DFT results

Within DFT-PBEsol, Fe$_4$ScY [F-43m, no. 216] (-1% biaxial strain in the (001) plane) is found to have a density of states within about 0.2 eV of the Fermi level of 0.800 states/eV per atom, a spin polarisation near the Fermi level of 10.92 %, a largest spin moment on one atom of 1.608 μB, an energy relative to the unstrained cell of 1.686 meV/atom and a mean in-plane stress, positive in tension of -1.994 GPa. Within rVV10, MoTaS$_2$Te$_2$ [P3m1, no. 156] is found to have a density of states within about 0.2 eV of the Fermi level of 0.582 states/eV per atom, a shear modulus (Hill average) of 26.50 GPa, a Young's modulus (Hill average) of 67.08 GPa, an elastic constant C11 of 140.9 GPa, an elastic constant C12 of 41.74 GPa and an elastic constant C13 of 13.36 GPa. Within DFT-PBE, MnHg2Sn2 [Fmmm] is found to have a density of states within about 0.2 eV of the Fermi level of 0.366 states/eV per atom, a spin polarisation near the Fermi level of 49.70 % and a largest spin moment on one atom of 1.140 μB. Within DFT (LDA), Ti$_3$LaSi$_4$ [Pm, no. 6] (-1.2% biaxial strain in the (010) plane) is found to have a density of states within about 0.2 eV of the Fermi level of 0.566 states/eV per atom, an energy relative to the unstrained cell of 3.321 meV/atom and a mean in-plane stress, positive in tension of -2.485 GPa. Within DFT-PBEsol, Cd$_7$Si [P4/mmm, no. 123] (+0.5% uniaxial strain along [001]) is found to have a density of states within about 0.2 eV of the Fermi level of 0.352 states/eV per atom and a uniaxial stress, positive in tension of 0.346 GPa. Pt2Mo-type VNi2 [Immm] (-2% uniaxial strain along [010]) was studied in optB88-vdW, where its density of states within about 0.2 eV of the Fermi level equals 0.861 states/eV per atom and its mean Fermi velocity equals 3.424 10⁵ m/s. Within SCAN, MoTiCSi [R3m, no. 160] is found to have a density of states within about 0.2 eV of the Fermi level of 0.747 states/eV per atom and a mean Fermi velocity of 3.526 10⁵ m/s. An isolated sheet of Nb$_2$S$_3$Se was studied in GFN1-xTB (tight binding), where its density of states within about 0.2 eV of the Fermi level equals 1.470 states/eV per atom and its mean in-plane Young's modulus of the sheet equals 43.99 N/m. Within DFT-PBE, delta-SnAu [P6$_3$/mmc, no. 194] is found to have a density of states within about 0.2 eV of the Fermi level of 0.341 states/eV per atom and a mean Fermi velocity of 11.35 10⁵ m/s. Within DFT-PBE, CuGaInO$_4$ [R3m, no. 160] (-1.5% uniaxial strain along [11-20]) is found to have a density of states within about 0.2 eV of the Fermi level of 0.318 states/eV per atom, a spin polarisation near the Fermi level of -86.90 %, a largest spin moment on one atom of 0.617 μB, an energy relative to the unstrained cell of 0.938 meV/atom and a uniaxial stress, positive in tension of -1.544 GPa. Within DFT-PBE, an isolated sheet of ReSeTe (on the lattice of WSeTe) is found to have a density of states within about 0.2 eV of the Fermi level of 1.311 states/eV per atom. Within DFT-PBE, WTiN$_2$ [R-3m, no. 166] is found to have a density of states within about 0.2 eV of the Fermi level of 0.544 states/eV per atom and a mean Fermi velocity of 5.825 10⁵ m/s. Ni$_2$PtFe [Pmmm, no. 47] (+2.4% biaxial strain in the (001) plane) was studied in DFT-PBEsol, where its density of states within about 0.2 eV of the Fermi level equals 1.150 states/eV per atom, its mean Fermi velocity equals 2.522 10⁵ m/s, its spin polarisation near the Fermi level equals -59.83 % and its largest spin moment on one atom equals 2.843 μB. hcp Tc [P63/mmc] (-1.2% uniaxial strain along [1-100]) was studied in WC+SOC, where its density of states within about 0.2 eV of the Fermi level equals 0.955 states/eV per atom and its mean Fermi velocity equals 5.167 10⁵ m/s. TaTiO$_4$ [P-4m2, no. 115] (at 2.5 GPa) was studied in DFT-PBEsol, where its density of states within about 0.2 eV of the Fermi level equals 0.737 states/eV per atom, its spin polarisation near the Fermi level equals 81.14 % and its largest spin moment on one atom equals 0.663 μB. In$_4$PSb$_3$ [P3m1, no. 156] (+0.8% biaxial strain in the (0001) plane) was studied in DFT-PBEsol, where its density of states within about 0.2 eV of the Fermi level equals 0.057 states/eV per atom, its energy relative to the unstrained cell equals 1.227 meV/atom and its mean in-plane stress, positive in tension equals 0.750 GPa. Sn$_2$CuAu [Pmma, no. 51] (+3% shear strain between [100] and [001]) was studied in DFT (LDA), where its density of states within about 0.2 eV of the Fermi level equals 0.342 states/eV per atom, its energy relative to the unstrained cell equals 2.397 meV/atom and its shear stress equals 1.266 GPa. Ca [Im-3m] was studied in DFT-PBE, where its density of states within about 0.2 eV of the Fermi level equals 1.562 states/eV per atom, its mean Fermi velocity equals 3.144 10⁵ m/s, its elastic constant C11 equals 14.19 GPa, its elastic constant C12 equals 17.94 GPa and its elastic constant C44 equals 12.22 GPa. Within DFT-PBE, LuMg [Pm-3m, no. 221] (on the lattice of MgDy) is found to have a density of states within about 0.2 eV of the Fermi level of 1.016 states/eV per atom and a mean Fermi velocity of 4.391 10⁵ m/s. Within r2SCAN+rVV10, an isolated sheet of SnTiS$_3$Se (+2% biaxial strain in its plane) is found to have a density of states within about 0.2 eV of the Fermi level of 0.163 states/eV per atom. Within DFT-PBE, CdAuYMg [F-43m, no. 216] (on the lattice of MgYAuIn) is found to have a density of states within about 0.2 eV of the Fermi level of 0.527 states/eV per atom and a mean Fermi velocity of 6.344 10⁵ m/s. Within revPBE, B2 RuTi is found to have a density of states within about 0.2 eV of the Fermi level of 0.255 states/eV per atom, a mean Fermi velocity of 6.908 10⁵ m/s, a shear modulus (Hill average) of 108.1 GPa, a Young's modulus (Hill average) of 276.4 GPa, an elastic constant C11 of 404.7 GPa and an elastic constant C12 of 110.1 GPa. Within DFT-PBE, PtRuCd$_6$C$_2$ [P4/mmm, no. 123] is found to have a density of states within about 0.2 eV of the Fermi level of 0.642 states/eV per atom, a spin polarisation near the Fermi level of -36.72 % and a largest spin moment on one atom of 0.859 μB. Within DFT (LDA), TiZrN$_2$ [R-3m, no. 166] is found to have a density of states within about 0.2 eV of the Fermi level of 0.406 states/eV per atom and a mean Fermi velocity of 6.674 10⁵ m/s.